{"formula": "P", "sg": "P-3m1, no. 164", "case": "conduction electrons", "xc": "r²SCAN + SOC", "remark": "The undoped crystal's own electrons and holes change the coefficient by 10 μV/K or more up to 10¹⁹ per cm³ at 600 K and up to 10²⁰ at 900 K, and the second set's often at heavier doping and lower temperature too. Those values hang on the gap, and on giving electrons and holes the same relaxation time. r2SCAN usually makes a gap too narrow. HSE06 gives these bands a gap of 0.81 eV", "highest power factor over relaxation time (300 K) [×10¹⁰ W/(m K² s)]": 24, "highest power factor over relaxation time (600 K) [×10¹⁰ W/(m K² s)]": 81, "highest power factor over relaxation time (900 K) [×10¹⁰ W/(m K² s)]": 150}
{"formula": "Sb2TeSe2", "sg": "R3m, no. 160", "case": "conduction electrons", "xc": "r²SCAN + SOC", "remark": "The undoped crystal's own electrons and holes change the coefficient by 10 μV/K or more up to 10¹⁹ per cm³ at 600 K and up to 10¹⁹ at 900 K, and the second set's often at heavier doping and lower temperature too. Those values, of which some even have their sign reversed, hang on the gap, and on giving electrons and holes the same relaxation time. r2SCAN usually makes a gap too narrow. HSE06 gives these bands a gap of 0.32 eV", "highest power factor over relaxation time (with a coefficient of at least 100 microvolt per K, 300 K) [×10¹⁰ W/(m K² s)]": 2.1, "highest power factor over relaxation time (with a coefficient of at least 100 microvolt per K, 600 K) [×10¹⁰ W/(m K² s)]": 11}
{"formula": "FeAsSe", "sg": "P21/c", "case": "holes", "xc": "r²SCAN + SOC", "remark": "The undoped crystal's own electrons and holes change the coefficient by 10 μV/K or more up to 10¹⁹ per cm³ at 600 K and up to 10²⁰ at 900 K, and the second set's often at heavier doping and lower temperature too. Those values, of which some even have their sign reversed, hang on the gap, and on giving electrons and holes the same relaxation time. r2SCAN usually makes a gap too narrow", "highest power factor over relaxation time (300 K) [×10¹⁰ W/(m K² s)]": 15, "highest power factor over relaxation time (600 K) [×10¹⁰ W/(m K² s)]": 27, "highest power factor over relaxation time (900 K) [×10¹⁰ W/(m K² s)]": 29}
{"formula": "delafossite CuGaO2", "sg": "R-3m, no. 166", "case": "hole carriers", "xc": "r²SCAN + SOC", "remark": "The undoped crystal's own electrons and holes change the coefficient by 10 μV/K or more up to 10¹⁸ per cm³ at 900 K, and the second set's often at heavier doping and lower temperature too. Those values hang on the gap, and on giving electrons and holes the same relaxation time. r2SCAN usually makes a gap too narrow. HSE06 gives these bands a gap of 2.43 eV", "highest power factor over relaxation time (300 K) [×10¹⁰ W/(m K² s)]": 58, "highest power factor over relaxation time (600 K) [×10¹⁰ W/(m K² s)]": 88, "highest power factor over relaxation time (900 K) [×10¹⁰ W/(m K² s)]": 100}
{"formula": "Ge5SeS4", "sg": "C2/m", "case": "holes", "xc": "r²SCAN + SOC", "remark": "The undoped crystal's own electrons and holes change the coefficient by 10 μV/K or more up to 10¹⁸ per cm³ at 300 K, up to 10¹⁹ at 600 K and up to 10¹⁹ at 900 K, and the second set's often at heavier doping and lower temperature too. Those values hang on the gap, and on giving electrons and holes the same relaxation time. r2SCAN usually makes a gap too narrow. HSE06 gives these bands a gap of 0.14 eV", "highest power factor over relaxation time (with a coefficient of at least 100 microvolt per K, 300 K) [×10¹⁰ W/(m K² s)]": 3.1, "highest power factor over relaxation time (with a coefficient of at least 100 microvolt per K, 600 K) [×10¹⁰ W/(m K² s)]": 11}
{"formula": "CuCoZrS4", "sg": "Imma", "case": "holes", "xc": "r²SCAN + SOC", "remark": "The undoped crystal's own electrons and holes change the coefficient by 10 μV/K or more up to 10¹⁸ per cm³ at 300 K, up to 10²⁰ at 600 K and up to 10²⁰ at 900 K, and the second set's often at heavier doping and lower temperature too. Those values, of which some even have their sign reversed, hang on the gap, and on giving electrons and holes the same relaxation time. r2SCAN usually makes a gap too narrow", "highest power factor over relaxation time (300 K) [×10¹⁰ W/(m K² s)]": 15, "highest power factor over relaxation time (600 K) [×10¹⁰ W/(m K² s)]": 33, "highest power factor over relaxation time (900 K) [×10¹⁰ W/(m K² s)]": 43}
{"formula": "CuGeON", "sg": "Pmc21, no. 26", "case": "conduction electrons", "xc": "r²SCAN + SOC", "highest power factor over relaxation time (with a coefficient of at least 100 microvolt per K, 600 K) [×10¹⁰ W/(m K² s)]": 8.4, "highest power factor over relaxation time (with a coefficient of at least 100 microvolt per K, 900 K) [×10¹⁰ W/(m K² s)]": 18}
{"formula": "C4H14O6P2Sn", "sg": "P21/c, no. 14", "case": "conduction electrons", "xc": "HSE06 + SOC", "highest power factor over relaxation time (300 K) [×10¹⁰ W/(m K² s)]": 9.6, "highest power factor over relaxation time (600 K) [×10¹⁰ W/(m K² s)]": 19, "highest power factor over relaxation time (900 K) [×10¹⁰ W/(m K² s)]": 21}